Si3Ge2Sn (P3m1, trigonal) | GFN1-xTB (tight binding) | lowest optical phonon frequency at Γ (imaginary shown as negative) 39.12 1/cm
γ-Li3AsO4, +1.5% biaxial strain in the (001) plane | SevenNet-0+D3(BJ) (machine-learned potential) | volume 11 Å^3/atom
Rb2Co3S4 (Fmmm, orthorhombic) | SevenNet-0 (machine-learned potential) (remark: without LO-TO splitting) | highest-frequency Γ mode without LO–TO splitting 354 1/cm
Ba3RhCrO6 (R-3c, rhombohedral) | PBE+U | largest local magnetic moment (spin contribution) 2.980 μB